Computed values

With LAK on r²SCAN+rVV10 geometries, we obtain for V-doped 2H-WSe$_2$ (P63/mmc) with 4.17% of W sites substituted (6.7×10²⁰ cm⁻³) (bulk layered material, ordered neutral dopants, lattice constants fixed at pristine r2SCAN+rVV10 values, SOC neglected) (remark: not checked against measurements) a center of the conduction-band V d level relative to the valence band edge of 1.84 eV, an E$_{bottom}$(V d level in CB) − E$_V$ of 1.36 eV, an energy above the valence band edge of the top of the V d level in the conduction band of 2.30 eV, a V d-level occupancy (level in the CB) of 0.0 % and a fraction of the conduction-band V d level localized on V of 34 %.